Simulation summary

Task: estimate the r2SCAN meta-GGA result for cubic ordered Nb3Al0.5Ga0.5 (Pm-3).
Answer: a 5.168 Å, density ρ 7.870 g/cm³, average nearest-neighbour interatomic distance 2.634 Å and avg. distance from Ga to its 12 NNs 2.897 Å

Q: What does DFT (PBE) give for rhombohedral ordered PbS0.75Se0.25 (R-3m)?
A: The a is 4.285 Å and the lattice parameter c is 41.99 Å.

Task: estimate the PBE+D3(BJ) result for rhombohedral ordered GaSe0.75S0.25 (R3m).
Answer: a 3.738 Å and lattice parameter c 47.18 Å

Task: estimate the r2SCAN meta-GGA result for GaAl4Sb5 (Cm).
Answer: a 7.553 Å, unit-cell edge length b 21.81 Å and lattice parameter c 4.361 Å